First-principles data

Within r2SCAN, a Zn atom (with a share of the trapped electrons; neighbours O at 2.00, 2.01 and 2.03 Å; nearest metal Zn at 2.61 Å; 1.9 Å from the defect) at an O vacancy (charge 0; the missing O was bonded to 4 Zn; nearest metals Zn at 1.6 Å, Zn at 1.9 Å, Zn at 1.9 Å, Zn at 3.0 Å and In at 3.6 Å) in amorphous indium gallium zinc oxide with an atomic ratio of In:Ga:Zn = 1:1:4 (remark: not checked against measurements; a learned potential made the glass; with the core hole its sign may differ) is found to have an initial-state zinc 1s core-electron binding energy minus its mean value in the film without defects of 0.63 eV and a Zn 1s binding energy shift in the initial-state approximation, relative to the same atom without the defect of 0.37 eV.
Within r2SCAN, a Zn atom (bonded to 4 O; 3.42 Å from the defect) at an O vacancy holding one H (charge -1; as H on metal; the missing O was bonded to 1 Ga and 3 Zn; nearest metals Zn at 1.7 Å, Ga at 1.8 Å, Zn at 2.1 Å, Zn at 2.1 Å and Ga at 3.4 Å) in amorphous In-Ga-Zn oxide (In:Ga:Zn = 1:3:6) (remark: not checked against measurements; a learned potential made the glass; it may ionize in a larger cell; metals trap two of the electrons, and in HSE06 such forms are almost never as stable as charge +1; without the cell's charged background, about 0.2 eV higher per unit of positive charge; with the core hole its sign may differ) is found to have an initial-state zinc 1s core-electron binding energy minus its mean value in the film without defects of -0.20 eV and a Zn 1s binding energy shift in the initial-state approximation, relative to the same atom without the defect of 0.15 eV.
A Zn atom (bonded to 4 O; 2.81 Å from the defect) at an O vacancy (charge 0; the missing O was bonded to 2 Ga and 1 Zn; nearest metals Ga at 1.7 Å, Ga at 1.7 Å, Zn at 2.8 Å, Ga at 3.2 Å and Ga at 3.3 Å) in amorphous In-Ga-Zn oxide (In:Ga:Zn = 1:3:2) was studied in r2SCAN (remark: not checked against measurements; a learned potential made the glass; with the core hole its sign may differ), where its initial-state zinc 1s core-electron binding energy minus its mean value in the film without defects equals 0.00 eV and its Zn 1s binding energy shift in the initial-state approximation, relative to the same atom without the defect equals 0.10 eV.
Within r2SCAN, a Zn atom (with a share of the trapped electrons; neighbours O at 1.96, 1.99 and 2.07 Å; nearest metal Zn at 2.43 Å; 3.03 Å from the defect) at interstitial H (charge -1; as a hydroxyl; nearest metals Zn at 2.2 Å, Zn at 2.4 Å, Zn at 2.4 Å, Zn at 2.4 Å and Zn at 2.8 Å) in amorphous Ga-Zn mixed oxide with a molar Ga-to-Zn ratio of 1:5 (remark: not checked against measurements; a learned potential made the glass; it may ionize in a larger cell; metals trap two of the electrons, and in HSE06 such forms are almost never as stable as charge +1; includes a lasting rearrangement of the glass; without the cell's charged background, about 0.2 eV higher per unit of positive charge; with the core hole its sign may differ) is found to have an initial-state zinc 1s core-electron binding energy minus its mean value in the film without defects of 0.18 eV and a Zn 1s binding energy shift in the initial-state approximation, relative to the same atom without the defect of 0.35 eV.